Simulation summary

When a surface O atom (bonded to H and Si, and to Hf of the adsorbate; level with the adsorbate-free surface's top heavy atom) beside the adsorbed product of the step Hf-O-H* + SiCl4 → Hf-O-SiCl3* + HCl (earlier: HfCl4 binds at O-H and loses Cl as HCl, then H2O replaces the grafted group's Cl with OH, releasing HCl (three times)) on α-cristobalite SiO2(101) with 4.9 Q³ silanols/nm² (areal coverage of 0.61 per square nanometer) is calculated with PBEsol ΔSCF on r2SCAN+rVV10 geometries (remark: its lab check passed, but had no case like this; the product may have lower forms), the O 1s core-electron binding energy (CEBE) from the adsorbate-free substrate's vacuum level on a scale anchored to one measured line is 539.66 eV and the XPS chemical shift of O 1s from the substrate component is 1.72 eV.
When surface-mediated loss of the CH3CH(CH2)CH3 ligand, Rh(CH3CH(CH2)CH3)* → Rh* + CH3CH(CH2)CH3*, on Al/Rh-terminated RhAl(110) is calculated with rev-vdW-DF2, the d_TS(Rh-C), breaking bond is 3.98 Å, the ν‡ (magnitude of the imaginary frequency, fixed slab) is 33 cm-1, the net atomic Bader charges summed over the adsorbate in the transition state is -1.59 e and the zero-point energy correction to the forward activation energy is -0.02 eV.
We ran optB88-vdW//rev-vdW-DF2 on the reaction Mo(acac)3(g) + 3/4 (CH3)2NNH2(g) → Mo(s) + 3/4 CH3NCH2(g) + 45/8 C2H4(g) + 3 CO2(g) + 3/4 HCN(g) (acac: acetylacetonate) (remark: this method missed its lab check, putting depositions too far uphill) and found that its reaction energy (electronic) is 5.87 eV, its Gibbs free energy change at 200 °C for gaseous reactants and products each at 1 bar is -1.00 eV, its Gibbs free energy change at 300 °C for gaseous reactants and products each at 1 bar is -2.30 eV and its Gibbs free energy change at 400 °C for gaseous reactants and products each at 1 bar is -3.58 eV.
When the aqueous cleavage of the Si-N bond of Si(OH)3-NH2 (a cluster model of silicon nitride) by water (helped by acetic acid) (3 additional explicit H₂O, etchant at 1 mol L⁻¹, associative reaction path) is calculated with LC-ωPBE-D3(BJ)/SMD//B3LYP-D4 (remark: this method missed its lab check; the change with temperature is unreliable; ωB97M-V's Si-N barriers are far below those from measured etch rates), the log10 of the Eyring rate constant per bond (s⁻¹) at 80 °C and 1 M etchant is 8.5.
When Cd_W in free-standing monolayer 2H-WSe2 is calculated with r2SCAN+rVV10 (remark: not checked against measurements), the E_f(q = 0), μ_Cd = μ(hcp Cd), μ_W = μ(bcc W) is 4.47 eV.
We ran DFT (r2SCAN) on an O atom (bonded to 2 In, 1 Ga and 1 Zn; 3.33 Å from the defect) at an O vacancy holding two H (charge 0; as two H on metals; the missing O was bonded to 1 In, 1 Ga and 1 Zn; nearest metals Ga at 1.9 Å, Zn at 2.3 Å, In at 2.5 Å, Ga at 2.8 Å and Ga at 3.1 Å) in amorphous InGaZnO4 (remark: not checked against measurements; a learned potential made the glass; includes a lasting rearrangement of the glass; with the core hole its sign may differ) and found that its O 1s binding energy shift in the initial-state approximation, relative to the O mean in the pristine film is 0.05 eV and its defect-induced initial-state shift in the O 1s binding energy of the same atom is 0.00 eV.
When the elementary step SiI3OCH(CH3)2* → SiI2OCH(CH3)2* + I* over the silicon-terminated (021) facet of C49-phase TiSi2 (axis convention a < c < b) is calculated with optB88-vdW//rev-vdW-DF2 (remark: not checked against measurements), the Δ_rE for separately adsorbed species is -1.41 eV.
When a slab model of the monoclinic HfO2 (-111) surface (P21/c, free-standing, 5 cation layers) (each face losing 1 O per 44 Å² and gaining 2 Cl for every O lost) is calculated with r2SCAN on r2SCAN+rVV10 geometries (remark: not checked against measurements), the surface energy γ (mean of both faces, relative to the crystal and free HCl and H2O at 0 K) is 0.5 J m⁻², the energy above the monoclinic bulk (space group P21/c), with HCl and H2O referenced to the free molecules at 0 K is 147.5 meV per cation, the reaction energy relative to the bare film per O replaced by 2 Cl, consuming HCl and releasing H2O (negative if favorable) is -1.958 eV and the absolute electrostatic potential energy difference between the vacuum regions on either side of the slab is 0.00 eV.